Calculated properties

crystal  case  method  remark  result
the aqueous cleavage of the Si-O bond of SiH(OSiH3)2-OSiH3 (a cluster model of hydrogen silsesquioxane) by F⁻  3 further explicit waters, etchant at 1 mol/L, associative path  PBE0-D3(BJ)/SMD//B3LYP-D4  this method missed its lab check; the change with temperature is unreliable  per-bond log10 TST rate (rate in s⁻¹) for 1 M etchant at T = 80 °C 0.5
Ge-Si bond breaking by OH⁻(aq) in SiGe modeled as a GeHF<sub>2</sub>-SiH<sub>3</sub> cluster  3 additional explicit water molecules, 1 M etchant, associative mechanism  PBE0-D3(BJ)/SMD//B3LYP-D4  this method missed its lab check; the change with temperature is unreliable; rough, as its top isn't a saddle; ωB97M-V's barriers for Ge and SiGe are far above those from measured etch rates  per-bond log10 TST rate (rate in s⁻¹) for 1 M etchant at T = 80 °C -5.7
cleavage of the Si–H bond in the Si(GeH<sub>3</sub>)(OH)<sub>2</sub>–H cluster model of SiGe by OH⁻ in aqueous solution  3 additional explicit water molecules, 1 M etchant, associative mechanism  LC-ωPBE-D3(BJ)/SMD//B3LYP-D4  this method missed its lab check; the change with temperature is unreliable  per-bond log10 TST rate (rate in s⁻¹) for 1 M etchant at T = 80 °C 4.4
hydrolytic cleavage of the Si-C bond in aqueous Si(CH<sub>3</sub>)<sub>3</sub>-CH<sub>3</sub> (a cluster representing a low-k OSG dielectric)  3 further explicit waters, in pure water, dissociative path  r2SCAN-D4/SMD//B3LYP-D4  this method missed its lab check; the change with temperature is unreliable  log10 of the Eyring rate constant per bond (s⁻¹) in pure water at 80 °C -18.2; log10 of the Eyring rate constant per bond (s⁻¹) in pure water at 160 °C -13.6
Sc-N bond breaking by acid hydrolysis (H<sub>3</sub>O⁺, aqueous) in the Sc(OH)<sub>2</sub>(H<sub>2</sub>O)-NHSc(OH)<sub>2</sub>(H<sub>2</sub>O) cluster model of ScN  1 M etchant, +3 explicit H2O, hydrolytic cleavage  PBE0-D3(BJ)/SMD//B3LYP-D4  this method missed its lab check; the change with temperature is unreliable; the metal has fewer neighbors than in many solids, so may react far more easily than its film; the metal may hold too few waters; ωB97M-V's barriers on metals are below measured ones; forms with a further bridge, which can be much lower, were left out  per-bond log10 TST rate (rate in s⁻¹) for 1 M etchant at T = 80 °C 4.9; per-bond log10 TST rate (rate in s⁻¹) for 1 M etchant at T = 160 °C 6.1
neutral aqueous hydrolysis of SiF<sub>3</sub>–OSi(OSiH<sub>3</sub>)<sub>3</sub> (a cluster mimicking SiO<sub>2</sub>) at the Si–O bond  pure water, 3 explicit water molecules added, via the associative pathway  LC-ωPBE-D3(BJ)/SMD//B3LYP-D4  this method missed its lab check; the change with temperature is unreliable  log10 of the Eyring rate constant per bond (s⁻¹) in pure water at 80 °C 6.6; log10 of the Eyring rate constant per bond (s⁻¹) in pure water at 160 °C 6.0
Si-N bond breaking by H2O, with assistance from H<sub>3</sub>PO<sub>4</sub>, in the water-solvated Si(OH)<sub>3</sub>-NHBH<sub>2</sub> cluster model of SiBN  direct mechanism with no adduct intermediate, 3 additional explicit waters, etchant concentration 1 mol/L  PBE0-D3(BJ)/SMD//B3LYP-D4  this method missed its lab check; the change with temperature is unreliable; ωB97M-V's Si-N barriers are far below those from measured etch rates  per-bond log10 TST rate (rate in s⁻¹) for 1 M etchant at T = 80 °C -3.0; per-bond log10 TST rate (rate in s⁻¹) for 1 M etchant at T = 160 °C -1.8
aqueous-phase attack of the NH<sub>2</sub>O⁻ ion that cleaves the Si–N bond of Si(NH<sub>2</sub>)<sub>3</sub>-NHSiH<sub>3</sub> (a cluster representing silicon nitride)  3 additional explicit water molecules, 1 M etchant, associative mechanism  PBE0-D3(BJ)/SMD//B3LYP-D4  this method missed its lab check; the change with temperature is unreliable; ωB97M-V's Si-N barriers are far below those from measured etch rates  per-bond log10 TST rate (rate in s⁻¹) for 1 M etchant at T = 80 °C 2.2
water attack facilitated by H<sub>3</sub>PO<sub>4</sub>(aq) on the SiN_x model cluster Si(NHSiH<sub>3</sub>)<sub>2</sub>(OH)-NHSiH<sub>3</sub> with rupture of the Si–N bond  3 additional explicit water molecules, 1 M etchant, associative mechanism  r2SCAN-D4/SMD//B3LYP-D4  this method missed its lab check; the change with temperature is unreliable; ωB97M-V's Si-N barriers are far below those from measured etch rates  per-bond log10 TST rate (rate in s⁻¹) for 1 M etchant at T = 80 °C 2.9; per-bond log10 TST rate (rate in s⁻¹) for 1 M etchant at T = 160 °C 2.5
Si-Si oxidation step for Si in HF/H<sub>2</sub>O<sub>2</sub>/H2O solution (cluster model: SiH<sub>2</sub>(SiH<sub>3</sub>)-SiH<sub>3</sub>)  3 additional explicit water molecules, 1 M preassociated etchant, single-step oxidation  PBE0-D3(BJ)/SMD//B3LYP-D4  this method missed its lab check; the change with temperature is unreliable  lg(k/s⁻¹) per bond from Eyring theory at 80 °C and c(preassociated etchant) = 1 mol/L -5.4
hydrolytic cleavage of the Si-C bond in aqueous Si(OH)<sub>2</sub>F-CH<sub>3</sub> (a cluster representing a low-k OSG dielectric)  3 additional explicit water molecules, pure water, direct pathway without an adduct  LC-ωPBE-D3(BJ)/SMD//B3LYP-D4  this method missed its lab check; the change with temperature is unreliable  log10 of the Eyring rate constant per bond (s⁻¹) in pure water at 80 °C -15.9; log10 of the Eyring rate constant per bond (s⁻¹) in pure water at 160 °C -12.4
Cl⁻-mediated splitting of Al(OH)<sub>2</sub>(H<sub>2</sub>O)-NHAl(OH)<sub>2</sub>(H<sub>2</sub>O) (AlN model cluster) at its Al–N bond under aqueous conditions  explicit solvation by 3 further H2O, 1 mol dm⁻³ etchant, mechanism in which the metal first coordinates the new ligand  LC-ωPBE-D3(BJ)/SMD//B3LYP-D4  this method missed its lab check; the change with temperature is unreliable; the metal has fewer neighbors than in many solids, so may react far more easily than its film; the metal may hold too few waters; ωB97M-V's barriers on metals are below measured ones; forms with a further bridge, which can be much lower, were left out  per-bond log10 TST rate (rate in s⁻¹) for 1 M etchant at T = 80 °C 2.8